alpha-aluminium oxide, chlorine–silicon defect pair (Cl(O)–Si(Al)), ground-state structure at each charge state q
functional: DFT (r2SCAN)
remark: not checked against measurements
minimum principal component of the elastic dipole tensor for q = 0 (positive = expansive): 22.4 eV
middle principal value of the elastic dipole tensor Pij at q = 0 (positive = expands the crystal): 30.0 eV
P1 in the 0 charge state (elastic dipole principal values ordered P1 ≥ P2 ≥ P3, positive for dilatation of the crystal): 39.4 eV

free-standing (101) slab of tetragonal (P42/nmc) ZrO2 with 6 cation layers, indexed with a = 3.6 Å, b = 3.6 Å, c = 5.2 Å, no adsorbates, Ba-doped in the first cation layer, 1 Ba on Zr sites and 1 O vacancy per 45 Å² cell
functional: r2SCAN+rVV10
remark: not checked against measurements
Ba incorporation energy per Ba (rock-salt BaO in, monoclinic ZrO2 out): -1.755 eV per Ba
dopant-induced shift in the vacuum-level step ΔE_vac (dopant side minus far side): -1.24 eV

O diffusion along the (11-23)[1-100] symmetric tilt grain boundary in hcp Ru
functional: DFT (PBEsol)
remark: the same calculation in r2SCAN missed its lab check
E(substitutional O) − E(most stable O state there): 0.36 eV
energy of the O interstitial relative to the lowest-energy O configuration there: 0.00 eV

InN (indium mononitride), indium-site silicon (Si(In)), charge state +1, free-carrier scattering neglected, defect concentration 1 × 10²⁰ cm⁻³
functional: HSE06 (partly with r2SCAN force constants) + T-matrix and Boltzmann transport
remark: the same calculation in r2SCAN missed its lab check on dopants that give free carriers; the defect's scattering is probably a little low
mean phonon-defect scattering rate τ⁻¹ at a frequency of 0.5 THz: 0.019 ns⁻¹
mean phonon-defect scattering rate τ⁻¹ at a frequency of 1 THz: 0.31 ns⁻¹
mean phonon-defect scattering rate τ⁻¹ at a frequency of 1.5 THz: 1.6 ns⁻¹
mean phonon-defect scattering rate τ⁻¹ at a frequency of 2 THz: 5.0 ns⁻¹
mean phonon-defect scattering rate τ⁻¹ at a frequency of 3 THz: 35 ns⁻¹
mean phonon-defect scattering rate τ⁻¹ at a frequency of 4 THz: 59 ns⁻¹

amorphous In-Ga-Zn oxide (In:Ga:Zn = 10:1:1), O atom (bonded to 3 In and 1 Zn; 3.96 Å from the defect) at interstitial H (charge -1; as H on metal; nearest metals In at 1.8 Å, Zn at 2.7 Å, In at 2.9 Å, In at 3.3 Å and Ga at 3.3 Å)
functional: DFT (r2SCAN)
remark: not checked against measurements; a learned potential made the glass; the structure isn't a minimum in HSE06; usually not the lowest form at this charge; without the cell's charged background, about 0.2 eV higher per unit of positive charge; with the core hole its sign may differ
initial-state contribution to the O 1s binding energy shift from the average over O atoms in the defect-free film: 0.56 eV
initial-state O 1s core-level binding energy shift relative to the same atom in the defect-free structure: -0.23 eV

adsorbate-free β-phase Ga2O3(010), ordered monolayer of the amine C12H27N (R-NH2 → RNH2*, R = dodecyl)
functional: r2SCAN+rVV10 on rev-vdW-DF2 geometries
remark: this kind of calculation missed its lab check; at one density or more, includes a rearrangement of the surface
packing density with the lowest energy per molecule among 1.46, 2.91 and 4.37: 1.46 molecules/nm²

bare h-La2O3(0001), intact adsorbed EtSH, θ = 0.83 nm⁻²
functional: r2SCAN on r2SCAN+rVV10 geometries
remark: at best metastable, as a reacted form is lower
ΔE_vac (adsorbate-covered minus adsorbate-free surface): -0.21 eV

gas-phase ligand exchange Rh(hfac)(CO)2 + SiH2Cl2 → RhH(CO)2 + SiHCl2OC(CF3)(CHC(CF3)(O)), hfac: hexafluoroacetylacetonate
functional: ωB97X-D3(BJ)
entropy change from separated reactants to the transition state on the singlet potential energy surface at 298 K and 1 bar: -183.9 J/(mol K)
ZPE(TS) − ΣZPE(isolated reactants) for the singlet path: 3.3 kJ mol⁻¹

ZrSiO4 (I41/amd), vacancy of O next to a vacancy of Si, charge -3, spin 1/2, about Cs symmetry, nucleus: Si with 4 O at 1.63 to 1.64 Å, 2.93 Å from the atom with the most spin
functional: PBEsol on HSE06 geometries
remark: the isotropic part lacks core polarization
Si-29 contact hyperfine constant: -42.8 MHz
A_dip(²⁹Si) (A∥ = A_iso + 2A_dip): -0.48 MHz

(101)-oriented α-cristobalite SiO2 with a single-silanol surface concentration of 4.9 × 10¹⁴ cm⁻², Sb atom (in C3H9ClSbSiTe; bonded to Cl and Te, and to O of the surface) of the adsorbed product of the step O-SbCl2* + Te(SiMe3)2 → O-SbCl(Te(SiMe3))* + SiMe3Cl (earlier: SbCl3 binds at O-H and loses Cl as HCl), θ = 0.61 nm⁻²
functional: r2SCAN on r2SCAN+rVV10 geometries
remark: the product may have lower forms
ground-state partial charge on Sb from Bader analysis: 1.51 e

the gas-phase reaction MoH2Cp2 + SiCl(OSiH3)3 → MoH2CpCl + Si(OSiH3)3(cyclo[CHCHCHCHCH]), second reactant: a molecular model of a chloride; surface modeled: silica
functional: transition-state theory with Eckart tunneling on r2SCAN-D4//ωB97X-D3(BJ)
remark: not checked against measurements
common logarithm of the high-pressure limiting rate coefficient in cm³ molecule⁻¹ s⁻¹ at 100 °C: -43.3
common logarithm of the high-pressure limiting rate coefficient in cm³ molecule⁻¹ s⁻¹ at 200 °C: -37.8
common logarithm of the high-pressure limiting rate coefficient in cm³ molecule⁻¹ s⁻¹ at 300 °C: -34.2
common logarithm of the high-pressure limiting rate coefficient in cm³ molecule⁻¹ s⁻¹ at 400 °C: -31.6

H_i (intralayer) in free-standing monolayer 1T-PtS2
functional: rev-vdW-DF2
remark: the same atoms are lower as another defect; not checked against measurements
neutral defect formation energy referenced to H2 gas: 2.71 eV

Au impurity at the fcc-Cu Σ13(320)[001] STGB, 1 solute atom per 0.69 nm²
functional: DFT (r2SCAN)
remark: not checked against measurements
FS segregation energy with the solute staying at the site exposed by cleavage, substitutional site in bulk Cu as zero (negative = bound): -0.60 eV

In-Ga-Zn oxide (amorphous, 2:1:2 metal atomic ratio), O atom (of a hydroxyl; neighbours Zn at 2.03 Å (which has 5 O), Zn at 2.20 Å (4 O), In at 2.28 Å (5 O); H at 0.968 Å; 0.97 Å from the defect) at interstitial H (charge +1; as a hydroxyl; nearest metals Zn at 2.5 Å, Zn at 2.6 Å, In at 2.8 Å, In at 2.8 Å and In at 3.2 Å), broadening width 1 eV, energies corrected to reproduce the experimental peak in ZnO
functional: r2SCAN with half a core hole
remark: such values missed their lab check; a learned potential made the glass; includes a lasting rearrangement of the glass
O K-edge absorption threshold (taken at a cross-section of 0.25 Mb): 533.22 eV
centre of gravity of the oxygen K-edge X-ray absorption spectrum over 528–548 eV: 539.97 eV
X-ray absorption peak energy Ep (O K edge, 1st of 3 peaks): 536.5 eV
O K-edge NEXAFS peak energy (2nd peak out of 3): 539.4 eV
E_peak (O K-edge absorption, peak 3 of 3): 544.6 eV

GaN (gallium mononitride), gallium-site palladium (Pd(Ga)), charge 0, spin 3/2, about C3v symmetry, nucleus: Ga with 4 N at 1.93 to 1.95 Å, 3.2 Å from the atom with the most spin, mean of 3 alike
functional: DD-PBE0 on HSE06 geometries
N↑ − N↓ in the atom's Voronoi cell: 0.005 electrons

Cl_O in amorphous In-Ga-Zn-O (In:Ga:Zn = 1:1:2), O site originally coordinated by two Zn (1.94, 2.00 Å), In (2.12 Å) and Ga (2.14 Å), EF at the CBM, referenced to ½Cl2 and ½O2
functional: HSE06 (relaxed in HSE06)
remark: a learned potential made the glass; not checked against measurements; one site in one model; includes a lasting rearrangement of the glass
formation energy of the defect in the +1 charge state: 1.51 eV

amorphous InGaZnO4 generated with a cooling rate of 3 K/ps, Ga atom (bonded to 4 O; 3.70 Å from the defect) at an O vacancy (charge +2; the missing O was bonded to 1 In, 1 Ga and 1 Zn; nearest metals In at 2.1 Å, Ga at 2.4 Å, Zn at 2.7 Å, Ga at 3.6 Å and Ga at 3.7 Å)
functional: DFT (r2SCAN)
remark: not checked against measurements; a learned potential made the glass; includes a lasting rearrangement of the glass; without the cell's charged background, about 0.2 eV higher per unit of positive charge; with the core hole its sign may differ
initial-state contribution to the Ga 1s binding energy shift from the average over Ga atoms in the defect-free film: 0.08 eV
initial-state Ga 1s core-level binding energy shift relative to the same atom in the defect-free structure: 0.18 eV

ordered Mg0.75Cd0.25Te (P-43m), tellurium-site boron (B(Te)), atomically ordered alloy, each species in equilibrium with its pure elemental phase
functional: hybrid DFT (HSE06)
remark: not checked against measurements
formation energy E_f of the defect with charge -1 for a Fermi level at the top of the valence band: 7.49 eV
formation energy E_f of the defect with charge -2 for a Fermi level at the top of the valence band: 9.77 eV

c-indium sesquioxide, indium-site ruthenium (Ru(In)), charge +1, spin 1, on the In site with 6 O at a mean 2.18 Å, about Ci symmetry, nucleus: In with 6 O at 2.11 to 2.22 Å, 3.83 Å from the atom with the most spin, mean of 2 alike
functional: r2SCAN on HSE06 geometries
quadrupolar coupling constant CQ of ¹¹⁵In: -134 MHz
N↑ − N↓ in the atom's Voronoi cell: 0.003 electrons

gaseous HiPr-fmd, name: N,N'-diisopropylformamidine
functional: binary-encounter-Bethe (BEB) theory on G0W0 levels//ωB97X-D3(BJ)
remark: not checked against measurements
total electron-impact ionization cross section Q_ion(70 eV): 24.9 Å²
total electron-impact ionization cross section Q_ion(100 eV): 24.2 Å²
total electron-impact ionization cross section Q_ion(200 eV): 19.2 Å²
total electron-impact ionization cross section Q_ion(500 eV): 11.2 Å²
total electron-impact ionization cross section Q_ion(1000 eV): 6.78 Å²

the reaction Co(CO)2(NO)* → Co(CO)(NO)* + CO* on Co(0001)
functional: r2SCAN+rVV10//rev-vdW-DF2
remark: the same calculation in rev-vdW-DF2 missed its lab check; a ligand is bound by another atom than usual
forward barrier Ea,fwd, referenced to the adsorbed reactant: 0.66 eV

Ca/Ti co-substituted AlN in the layered hexagonal phase, kept flat, with cation-site fractions of 16.7% and 16.7%, respectively, film constrained in plane to the (0001) net of the wurtzite phase, equibiaxial strain 0%, alloy modeled by one Al32Ca8Ti8N48 SQS
functional: HSE06 on r2SCAN+rVV10 geometries
remark: this method missed its lab check
calculated Eg (counting any defect levels): 1.55 eV

gaseous SnH2(NH2), name: amidodihydridotin
functional: binary-encounter-Bethe (BEB) theory on G0W0 levels//ωB97X-D3(BJ)
remark: not checked against measurements
electron kinetic energy at the ionisation cross-section peak (E_peak): 60 eV

O vacancy near the interface of SiO2 on Si0.5Ge0.5(001) strained to Si, 5.7 Å into the amorphous SiO2 from interface 1, total charge 0, reaction: Si-Si + H2 → Si-H + H-Si
functional: r2SCAN+rVV10
remark: one path at one site in one model; not checked against measurements
reverse reaction barrier: 3.36 eV

clean GaSb(110) surface, reaction Mg (adatom) + Ga (top layer) → Mg (top layer) + Ga (adatom) (incorporation of an adatom), periodic surface cell, 1.58 nm²
functional: RPBE//r2SCAN+rVV10
remark: not checked against measurements; includes a rearrangement of the surface
incorporation energy (negative if favourable): -0.26 eV

non-centrosymmetric orthorhombic Pca21 ZrO2 co-substituted with N on 1.56% of the anion positions and H on 1.56% of the anion positions, Pbcm-mediated uniform switching, O displaced through the metal planes, Zr32O62NH supercell, no external stress
functional: r2SCAN+rVV10
average anion displacement relative to the cations: 0.704 Å
effective charge per anion over the polarisation reversal path: -1.99 e

a-In-Zn-O (cation ratio In:Zn = 1:2), Zn atom (bonded to 4 O; 3.12 Å from the defect) at an O vacancy (charge 0; the missing O was bonded to 4 Zn; nearest metals Zn at 1.4 Å, Zn at 1.6 Å, Zn at 1.7 Å, Zn at 2.3 Å and Zn at 3.1 Å)
functional: LAK on r2SCAN geometries
remark: such values missed their lab check; a learned potential made the glass; the sign means little, as η is near 1
⁶⁷Zn C_Q: -13.6 MHz

H-terminated 2×1 surface of 3C-SiC(001), neutral N atom on Si's site, periodic surface cell, 1.52 nm²
functional: r2SCAN+rVV10
remark: this method missed its lab check; includes a rearrangement of the surface; the dopant has lost some of that site's bonds
ΔE(9→top), negative when favorable: -3.13 eV
segregation energy from the ninth to the third atomic layer (between the dimer rows), negative if favourable: 0.18 eV
segregation energy from layer 9 to layer 3 (beneath a dimer row), negative if favorable: -0.79 eV

Mn substituting for Co at the Σ9 (221)[1-10] symmetric tilt grain boundary in fluorite CoSi2, one solute atom per 1.27 nm²
functional: DFT (r2SCAN)
remark: not checked against measurements; a lower, rearranged form isn't counted; the fracture surfaces are metastable
Rice-Wang strengthening energy per solute atom (positive = strengthening, negative = embrittling), solute left at its as-cleaved site: 0.12 eV
ΔW_sep per unit area, no solute redistribution after cleavage: 0.02 J/m²
E_seg^FS (substitutional in bulk CoSi2 → as-cleaved surface site, negative = bound): -0.47 eV

θ-TaN(0001), with a full layer of NH in the places of the next N, band of the antisymmetric Ta-N stretch of NH bonded to three Ta (the lower in wavenumber of 2 such; 17 modes per cell), supercell cross-section 0.9 nm²
functional: DFT (PBEsol)
remark: not checked against measurements; this method's intensities are noisy here, and weak ones by twofold or more; an idealized termination; less sure, as it couples to atoms that were held
IR band intensity per simulation cell (electric field along the surface normal): 0.2 km/mol

regular Si-Si bond plus added fluorine in the near-interface region of SiO2-covered Si(001) (model 2), 1.9 Å from interface 1 on the Si side
functional: HISS
remark: one site in one model; not checked against measurements
Eb(F) at constant q = +1 (vs. free F atom, Eb > 0 means bound): 6.34 eV
Eb(F) at constant q = 0 (vs. free F atom, Eb > 0 means bound): 3.75 eV
energy required to remove F as a free atom with EF at the top of the Si valence band: 5.02 eV
fluorine binding energy referenced to the free atom for a Fermi level in the middle of the silicon band gap (positive when bound): 4.31 eV

HfB2 (hafnium diboride) (P6/mmm), zirconium diffusing by the vacancy mechanism, Hf-substitutional, in a pair with V_Hf, rich limits at Δμi = 0 or zero vacancy formation energy, whichever is reached first, without other compounds
functional: DFT (r2SCAN)
remark: this method missed its lab check; may not be converged with the cell's size; diffusion in real samples may be far faster
Hf-rich activation energy for diffusion via equilibrium vacancies: 11.28 eV
B-rich activation energy for diffusion via equilibrium vacancies: 8.07 eV